Computed values

crystal & case & method & remark & log10 of the net rate per site in s⁻¹, ignoring competing reactions (150 °C) & log10 of the net rate per site in s⁻¹, ignoring competing reactions (250 °C) & log10 of the net rate per site in s⁻¹, ignoring competing reactions (350 °C) & log10 of the net rate per site in s⁻¹, ignoring competing reactions (450 °C) \\
\hline
amorphous Al2O3 with 7.2 OH/nm² & reaction FC6H4NH2 → C6H5FN* + H* (by N-H scission), 1.11 nm² surface unit cell, gas-phase pressure of 10 Pa & transition-state theory on rev-vdW-DF2//r2SCAN+rVV10 & this method missed its lab check on sticking probabilities; one patch of a glass that a learned potential made; the product can fall back, so it assumes a further step that takes 1 s; the slab has a lower form; with estimated vibrations & -10.0 & -10.8 & -11.5 & -11.9 \\